DFT results

formula	symmetry	method	B0 [GPa]
CaLa2Co	Pnma	r²SCAN	24